Simulation summary

Ti-alloyed polar Pca2₁ HfO2 with Ti on 6.25% of cation sites ((001) film, -1% epitaxial strain, one Hf30Ti2O64 SQS supercell) was studied in r2SCAN+rVV10, where its ⟨Z*⟩ of Ti equals 5.17 e, its ⟨Z*⟩ of Hf equals 5.23 e and its ⟨Z*⟩ of O equals -2.61 e. Within r2SCAN+rVV10, Ti-alloyed polar Pca2₁ ZrO2 with Ti on 6.25% of cation sites ((001) film, +1% epitaxial strain, one Zr30Ti2O64 SQS supercell) is found to have a ⟨Z*⟩ of Ti of 5.33 e, a ⟨Z*⟩ of Zr of 5.39 e and a ⟨Z*⟩ of O of -2.69 e. monoclinic P21/c Hf0.5Zr0.5O2 doped with 6.25% Ti on the cation sites (in-plane lattice fixed to the polar phase's (111) plane at 0% biaxial strain, most stable orientation of this phase, one Hf15Zr15Ti2O64 special quasirandom structure) was studied in r2SCAN+rVV10 (remark: the monoclinic phase is strongly distorted), where its ⟨Z*⟩ of Ti equals 5.26 e, its ⟨Z*⟩ of Hf equals 5.26 e, its ⟨Z*⟩ of Zr equals 5.34 e and its ⟨Z*⟩ of O equals -2.65 e. Within r2SCAN+rVV10, tetragonal P42/nmc Hf0.5Zr0.5O2 with Ti substituting 3.12% of the cations (fully relaxed Zr16Hf15TiO64 supercell, one special quasi-random structure) is found to have a ⟨Z*⟩ of Ti of 4.98 e, a ⟨Z*⟩ of Hf of 5.33 e, a ⟨Z*⟩ of Zr of 5.41 e and a ⟨Z*⟩ of O of -2.68 e. tetragonal P42/nmc HfO2 with Ti substituting 12.5% of the cations (in-plane lattice fixed to the polar phase's (001) plane at 0% biaxial strain, most stable orientation of this phase, one Hf28Ti4O64 special quasirandom structure) was studied in r2SCAN+rVV10 (remark: the tetragonal cell is distorted, and is tetragonal only on average), where its ⟨Z*⟩ of Ti equals 5.22 e, its ⟨Z*⟩ of Hf equals 5.28 e and its ⟨Z*⟩ of O equals -2.64 e. Within r2SCAN+rVV10, monoclinic (P21/c) Hf0.5Zr0.5O2 with Ti on 12.5% of the cation sites (stress-free, one quasi-random Hf14Zr14Ti4O64 cell) is found to have a ⟨Z*⟩ of Ti of 5.16 e, a ⟨Z*⟩ of Hf of 5.24 e, a ⟨Z*⟩ of Zr of 5.30 e and a ⟨Z*⟩ of O of -2.63 e. Ti-alloyed polar Pca2₁ Hf0.5Zr0.5O2 with Ti on 12.5% of cation sites ((111) film, 0% epitaxial strain, one Hf14Zr14Ti4O64 SQS supercell) was studied in r2SCAN+rVV10, where its ⟨Z*⟩ of Ti equals 5.28 e, its ⟨Z*⟩ of Hf equals 5.31 e, its ⟨Z*⟩ of Zr equals 5.37 e and its ⟨Z*⟩ of O equals -2.67 e.